First-principles data

AlLi₃GeO₅ [Pna2₁] / DFT (r2SCAN) / shear modulus: 52 GPa / Young's modulus: 129 GPa
W₃SeS₅ [Cmc2₁] / r2SCAN+rVV10 / shear modulus: 42 GPa / Young's modulus: 101 GPa
ordered Ga₀.₂Al₀.₈N [R3m] / r2SCAN+rVV10 / shear modulus: 128 GPa / Young's modulus: 318 GPa
MnGa3Nb11WO36 [P1] / DFT (r2SCAN) / shear modulus: 49 GPa / Young's modulus: 126 GPa
ordered CaTe₀.₈S₀.₂ [R3̄m] / r2SCAN+rVV10 / shear modulus: 29 GPa / Young's modulus: 72 GPa
Ir₃RuTe₈ [P3̄m1] / DFT (r2SCAN) / shear modulus: 21 GPa / Young's modulus: 55 GPa
Pt₆Nb₄Ti₅B₁₈ [P6̄m2] / DFT (r2SCAN) / shear modulus: 144 GPa / Young's modulus: 364 GPa
In₃CuNi [P3m1] / r2SCAN+rVV10 / shear modulus: 49 GPa / Young's modulus: 127 GPa
Zn₂Mo₂Ti₅C₆ [R3m] / DFT (r2SCAN) / shear modulus: 130 GPa / Young's modulus: 322 GPa
CsTh2Sb3 [P-3m1] / r2SCAN+rVV10 / shear modulus: 21 GPa / Young's modulus: 54 GPa
Sc₃Gd₂Rb₅O₁₀ [Cmcm] / r2SCAN+rVV10 / shear modulus: 56 GPa / Young's modulus: 142 GPa
Zr7TiNi8CAs7 [Pm] / DFT-PBEsol / shear modulus: 80 GPa / Young's modulus: 207 GPa
In₃Hg₃Ag₁₀ [P3̄m1] / DFT (r2SCAN) / shear modulus: 15 GPa / Young's modulus: 43 GPa
ReTiB₃ [Cmcm] / DFT-PBEsol / shear modulus: 205 GPa / Young's modulus: 506 GPa
filled skutterudite Co₄LaP₁₂ / DFT (r2SCAN) / shear modulus: 106 GPa / Young's modulus: 258 GPa
La3AlC [Pm-3m] / r2SCAN+rVV10 / shear modulus: 37 GPa / Young's modulus: 92 GPa